Simulation summary

We ran r²SCAN on HSE06 geometries on V_O–Hf_Si in α-quartz silica (space group P3_221, trigonal) (charge -1, spin 1/2, about C1 symmetry, nucleus: O with 2 Si at 1.61 to 1.62 Å, 3.5 Å from the atom with the most spin) (remark: a lower, rearranged state exists) and found that its ¹⁷O quadrupole coupling constant is -5.15 MHz and its site spin magnetisation (Voronoi-cell integration) is 0.036 electrons.
When the Fe_Hf defect in monoclinic hafnium oxide (space group P2_1/c, monoclinic) (charge +1, spin 5/2, about C1 symmetry, nucleus: O with 1 Fe at 2.05 Å and 3 Hf at 2.10 to 2.22 Å, 2.05 Å from the atom with the most spin) is calculated with r²SCAN on HSE06 geometries, the ¹⁷O quadrupole coupling constant is -1.82 MHz and the site spin magnetisation (Voronoi-cell integration) is 0.128 electrons.